Computed values

Calculations on MnRhNiGe (space group No. 216) (cell parameters taken from MnRhNiSn) with DFT (PBEsol) yield an electronic density of states near the Fermi level (within about 0.2 eV) of 0.871 states/eV per atom, a mean carrier speed at the Fermi energy of 3.383 10⁵ m/s, a spin polarisation in the vicinity of the Fermi level of -33.51 % and a largest local magnetic moment (spin contribution) of 3.630 μB.

With DFT (PBE), we obtain for Sr2TiRuO6 (space group No. 123) (+3% shear, axes [100] and [001]) an electronic density of states near the Fermi level (within about 0.2 eV) of 0.352 states/eV per atom, a spin polarisation in the vicinity of the Fermi level of 21.85 %, a largest local magnetic moment (spin contribution) of 0.483 μB, a strain-induced change in total energy of 2.912 meV/atom and a tangential stress of 2.534 GPa.

With DFT (PBE), we obtain for Hf5Al2C3 (space group No. 166) (ε_[11-20] = -2.4%, uniaxial) (remark: doubtful) an electronic density of states near the Fermi level (within about 0.2 eV) of 0.252 states/eV per atom.

With vdW-DF-cx, we obtain for RuMnPtNi (space group No. 47) an electronic density of states near the Fermi level (within about 0.2 eV) of 1.119 states/eV per atom, a mean carrier speed at the Fermi energy of 3.035 10⁵ m/s, a spin polarisation in the vicinity of the Fermi level of 31.81 % and a largest local magnetic moment (spin contribution) of 2.751 μB.

With DFT (r2SCAN), we obtain for PbMoS4 (space group Cmmm) an electronic density of states near the Fermi level (within about 0.2 eV) of 0.472 states/eV per atom, a spin polarisation in the vicinity of the Fermi level of 23.57 % and a largest local magnetic moment (spin contribution) of 0.782 μB.

With SCAN, we obtain for Zr3VCN3 (space group No. 38) an electronic density of states near the Fermi level (within about 0.2 eV) of 0.269 states/eV per atom, a spin polarisation in the vicinity of the Fermi level of 1.17 % and a largest local magnetic moment (spin contribution) of 1.629 μB.

Calculations on Cs2CuBiI6 (space group P4/mmm) with DFT-LDA (remark: doubtful) yield an electronic density of states near the Fermi level (within about 0.2 eV) of 0.195 states/eV per atom.

Calculations on HfZrCo6B (space group No. 99) with vdW-DF-cx yield an electronic density of states near the Fermi level (within about 0.2 eV) of 0.813 states/eV per atom, a spin polarisation in the vicinity of the Fermi level of -50.86 % and a largest local magnetic moment (spin contribution) of 0.635 μB.

Calculations on Re2Al (space group No. 139) (cell parameters taken from Au2Al) with DFT (PBE) yield an electronic density of states near the Fermi level (within about 0.2 eV) of 0.605 states/eV per atom and a mean carrier speed at the Fermi energy of 4.822 10⁵ m/s.

With r2SCAN+SOC, we obtain for Ba6AgIn (space group No. 187) an electronic density of states near the Fermi level (within about 0.2 eV) of 1.317 states/eV per atom.

With LDA (VWN), we obtain for AgCuAuSn (space group No. 216) (remark: doubtful) an electronic density of states near the Fermi level (within about 0.2 eV) of 0.228 states/eV per atom.

With DFT (PBE), we obtain for Fe3NiB2 (space group No. 42) (+2.4% shear, axes [100] and [010]) an electronic density of states near the Fermi level (within about 0.2 eV) of 0.587 states/eV per atom, a spin polarisation in the vicinity of the Fermi level of -13.46 % and a largest local magnetic moment (spin contribution) of 2.163 μB.

With MS2, we obtain for Ti3PtAl4 (space group No. 6) (cell parameters taken from Ti3PtSi4) an electronic density of states near the Fermi level (within about 0.2 eV) of 0.493 states/eV per atom.

With DFT-LDA, we obtain for BaSrNb2O6 (space group No. 225) (ε_biax = +1% in the (001) plane) an electronic density of states near the Fermi level (within about 0.2 eV) of 0.243 states/eV per atom, a strain-induced change in total energy of 3.489 meV/atom and a mean in-plane stress (negative in compression) of 4.161 GPa.

Calculations on Sc (space group No. 166) ((0001)-plane biaxial strain: +2%, cell clamped out of plane) with DFT (r2SCAN) yield an electronic density of states near the Fermi level (within about 0.2 eV) of 1.832 states/eV per atom and a mean carrier speed at the Fermi energy of 2.242 10⁵ m/s.

Calculations on TaRuRhCo (space group No. 47) (under an applied pressure of 7.5 GPa) with DFT-LDA yield an electronic density of states near the Fermi level (within about 0.2 eV) of 0.926 states/eV per atom and a mean carrier speed at the Fermi energy of 3.819 10⁵ m/s.